{"formula": "La₃Ni₂Zn₉", "sg": "Immm", "xc": "r2SCAN", "unscreened plasma energy of free electrons [eV]": 3.40, "least unscreened plasma energy over polarisations [eV]": 2.82, "lowest plasmon [eV]": 12.77, "plasmonic quality −ε1/ε2 at 633 nm": 0.26, "sunlight absorbed by an opaque piece [%]": 35, "daylight through a 10 nm film [%]": 24}
{"formula": "CaLaZn₃", "sg": "Cmcm", "xc": "r2SCAN", "unscreened plasma energy of free electrons [eV]": 3.11, "least unscreened plasma energy over polarisations [eV]": 2.27, "lowest plasmon [eV]": 11.80, "plasmonic quality −ε1/ε2 at 633 nm": 0.92, "sunlight absorbed by an opaque piece [%]": 33, "daylight through a 10 nm film [%]": 37}
{"formula": "Y₂NiRhB₂N₂", "sg": "P-4m2", "xc": "r2SCAN", "unscreened plasma energy of free electrons [eV]": 4.38, "least unscreened plasma energy over polarisations [eV]": 4.13, "lowest plasmon [eV]": 10.47, "sunlight absorbed by an opaque piece [%]": 51, "daylight through a 10 nm film [%]": 50, "width of hyperbolic range [eV]": 0.00}
{"formula": "LaNiCuGa5", "sg": "Imm2", "xc": "r2SCAN", "unscreened plasma energy of free electrons [eV]": 4.65, "least unscreened plasma energy over polarisations [eV]": 4.13, "lowest plasmon [eV]": 13.88, "plasmonic quality −ε1/ε2 at 633 nm": 0.15, "sunlight absorbed by an opaque piece [%]": 38, "daylight through a 10 nm film [%]": 18}
{"formula": "CaZr₅N₆", "sg": "C2/m", "xc": "r2SCAN", "unscreened plasma energy of free electrons [eV]": 5.79, "least unscreened plasma energy over polarisations [eV]": 5.07, "lowest plasmon [eV]": 2.64, "width of clear window above plasmon [eV]": 0.15, "plasmonic quality −ε1/ε2 at 633 nm": 4.4, "sunlight absorbed by an opaque piece [%]": 25}
{"formula": "ZrRh₃Al₂", "sg": "P4/mmm", "xc": "r2SCAN", "unscreened plasma energy of free electrons [eV]": 5.14, "least unscreened plasma energy over polarisations [eV]": 4.90, "lowest plasmon [eV]": 15.35, "plasmonic quality −ε1/ε2 at 633 nm": 0.02, "sunlight absorbed by an opaque piece [%]": 44, "daylight through a 10 nm film [%]": 25}
{"formula": "Y₂Ni₄ZnGe₃", "sg": "P-4m2", "xc": "r2SCAN", "unscreened plasma energy of free electrons [eV]": 4.29, "least unscreened plasma energy over polarisations [eV]": 3.38, "lowest plasmon [eV]": 16.01, "plasmonic quality −ε1/ε2 at 633 nm": 0.22, "sunlight absorbed by an opaque piece [%]": 41, "daylight through a 10 nm film [%]": 35}
{"formula": "Pd2PtAg6", "sg": "C2/m", "xc": "r2SCAN", "unscreened plasma energy of free electrons [eV]": 5.41, "least unscreened plasma energy over polarisations [eV]": 4.89, "plasmonic quality −ε1/ε2 at 633 nm": 0.44, "sunlight absorbed by an opaque piece [%]": 34, "daylight through a 10 nm film [%]": 31, "width of hyperbolic range [eV]": 0.00}